Calculated properties

With PBEsol on rescaled r2SCAN geometries, we obtain for the Ta_Cu-O_i pair in Cu (space group Fm$\bar{3}$m) (108-site supercell, pair separation 4.13 Å, 1 common host neighbor, O coordinated by 6 Cu) (remark: not checked against measurements) an E$_b$ (positive if bound) of 0.054 eV.